crystal	symmetry	method	E_f [eV per atom]	experiment
AgSbO3	Cmce	SCAN	-1.07	-
trigonal BiCaF4LaO2	P3m1	PBE0	-3.29	-
cubic Be4O7Te	F-43m	DFT (r2SCAN)	-2.36	-
triclinic Na3O14V5	P1	DFT (r2SCAN)	-2.47	-
L12 Mn3Sb	Pm-3m	DFT (r2SCAN)	-0.07	-
rhombohedral Al2As2Ca4Se3	R-3m	DFT (r2SCAN)	-1.63	-
trigonal BeCu3Mg3	P3m1	DFT (PBEsol)	-0.08	-
Ba7Ir2O14	P1	DFT (r2SCAN)	-2.11	-
α-LaS2	P21/c	rev-vdW-DF2	-2.01	LaS2 (phase not stated): formation enthalpy -145 kcal/mol (298 K)
tetragonal KNZn	I4/mmm	r²SCAN+rVV10	-0.10	-
orthorhombic O2Rb2Zn	Ibam	DFT (r2SCAN)	-1.42	-
NbMo2ZnN	P4/nmm	DFT (PBEsol)	-0.45	-
monoclinic AuO6SbTe	C2	DFT (r2SCAN)	-0.91	-
hexagonal C8OsW7	P-6m2	DFT (r2SCAN)	-0.09	-
monoclinic Gd8O19Si4	P2_1	DFT (r2SCAN)	-3.49	-
orthorhombic CdFeGaO5Sr	P2_12_12_1	r²SCAN+U	-2.09	-
orthorhombic Co4Ni5Pt9	Cmmm	DFT (r2SCAN)	-0.12	-
orthorhombic As7Nd8O32Si	I222	DFT (r2SCAN)	-2.62	-
rhombohedral NdO10Pa4	R-3m	DFT (r2SCAN)	-3.90	-
Tl16La7UCl40	Cm	r²SCAN+rVV10	-2.03	-
BiSc3Ti5O16	C2/m	DFT (r2SCAN)	-3.25	-
CaCuF4	I4/mcm	r²SCAN+rVV10	-3.09	-
WP6O9	P63/mmc	DFT (r2SCAN)	-1.68	-
YSc8GaS10	P-1	DFT (r2SCAN)	-2.06	-
monoclinic Fe4MnPSe4	P2/c	DFT (r2SCAN)	-0.41	-
hexagonal As2Mg4Te3Zn2	P6_3/mmc	r²SCAN+rVV10	-0.74	-
monoclinic lead sesquioxide	P2_1/c	DFT (r2SCAN)	-1.07	formation enthalpy -491.7 kJ/mol, or -1.019 eV/atom (298 K)
tetragonal O5SSn	P4_122	hybrid DFT (HSE06)	-1.38	-
orthorhombic Cu2LaSi3Sr2Zn	Cmcm	DFT-LDA	-0.48	-
rhombohedral Ge24NaSn6Te32W	R3m	r²SCAN+rVV10	-0.07	-
orthorhombic zinc tantalate	-	hybrid DFT (HSE06)	-2.65	-
tetragonal Ca15O16Os	P4/mmm	DFT (r2SCAN)	-2.98	-